Computed values

α-Bi, beryllium on a lattice site, site fraction 1/32 by DFT-r2SCAN -> DOS near E_F (about ±0.4 eV) 0.220 states/eV per atom
Ca2Pd2Cu4P5 in I4/mmm, no. 139, neutral palladium vacancy, 26-site supercell by MS0 -> DOS near E_F (about ±0.4 eV) 0.287 states/eV per atom
Sc9Al3N2 in P-3m1, no. 164, neutral scandium vacancy (13-fold site), 28 atoms per supercell, pure elements as reference by mBEEF (remark: doubtful: it includes the strain energy of another functional's geometry) -> energy of formation 1.8 eV
RbGaHf2O6 in P4/mmm, neutral Ga-on-Hf antisite, 30-atom cell by DFT-PBEsol -> net μ_spin per cell 0.999 μ_B, maximum local spin moment 0.218 μ_B
TiS3 in P21/m, no. 11, bismuth-for-sulfur substitution (site 2 of 3), site fraction 1/24 by DFT (LDA) (remark: doubtful: it includes the strain energy of another functional's geometry) -> substitutional energy 1.7 eV
KMgH9C2O10 in P-1, no. 2, neutral oxygen interstitial, 46-site supercell by DFT-HSE06 -> calculated E_LUMO − E_HOMO 3.828 eV, net μ_spin per cell 2 μ_B, maximum local spin moment 1.672 μ_B
D022 MoNi3 in I4/mmm, no. 139 by MACE-MPA-0 (machine-learned potential) -> formation energy from the elements -0.1 eV atom⁻¹
(110) Ca3Mg4La surface in P4/mmm, no. 123, slab thickness = 13.8 Å by DFT-HSE06 (remark: doubtful: it includes the strain energy of another functional's geometry) -> γ_surf 0.6 J/m2
(100) Ba8Au2P surface in C2/m, no. 12, slab thickness = 13.2 Å by DFT-r2SCAN -> DOS near E_F (about ±0.2 eV) 0.882 states/eV per atom
Na5H4F in C2/m, no. 12 by r2SCAN+D3(BJ)-ATM -> formation energy from the elements -0.8 eV atom⁻¹
In2SbSe in P4/mmm, Bi substituting for In (next to 2 Sb and 4 Se), 1 in 16 by DFT-HSE06 (remark: doubtful) -> substitutional energy 0.5 eV
PdCuSn in I4/mmm, no. 139 by HSEsol -> DOS near E_F (about ±0.2 eV) 0.296 states/eV per atom
ZnAl2SeTe3 in P1, no. 1 by DFT-PBEsol (remark: doubtful) -> hole effective mass m_h* harmonically averaged over directions 0.303 mₑ
Ba2Au4Ga3Sn in P-4m2 by DFT-HSE06 -> DOS near E_F (about ±0.4 eV) 0.402 states/eV per atom
Ti6Pb2O in P-3m1, (10-10) surface, 10.3 Å film by DFT (LDA) (remark: doubtful: it includes the strain energy of another functional's geometry) -> γ_surf 1.6 J/m2
(100) MgZr2Sn surface in I4/mmm, no. 139, slab thickness = 6.5 Å by MS1 (remark: doubtful: it includes the strain energy of another functional's geometry) -> γ_surf 1.4 J/m2
(110) Ti2Pt2GaSb surface in I-42d, no. 122, slab thickness = 6.4 Å by HSE12s -> workfunction 4.2 eV
Ti3Ir2CuGaAl2 in Amm2, no. 38, neutral gallium antisite on the iridium site, 27 atoms per supercell, pure elements as reference by DFT-r2SCAN -> energy of formation 1.6 eV
Sr2MgGa3Al4 in C222, Li substituting for Ga (5-fold site), 1 in 9 by DFT-r2SCAN -> substitutional energy 0.9 eV
(11-20) AlB3P2As2 surface in P3m1, no. 156, slab thickness = 6.7 Å by DFT-r2SCAN -> electron affinity 4.3 eV
CaZnO2 in Pnma, no. 62, silver-for-calcium substitution, site fraction 1/8 by SevenNet-0 (machine-learned potential) -> substitutional energy 6.1 eV
YbPdPb in P-62m by DFT-r2SCAN (remark: doubtful) -> formation energy from the elements -0.7 eV atom⁻¹
(001) La3FeC3 surface in Cmcm, no. 63, slab thickness = 13.6 Å by PET-OMat-S (machine-learned potential) -> γ_surf 0.7 J/m2
Ca5CoO6 in C2/m, no. 12 by DFT-HSE06 -> calculated maximum gap around the Fermi energy 4.249 eV, calculated E_LUMO − E_HOMO 4.249 eV, maximum local spin moment 2.737 μ_B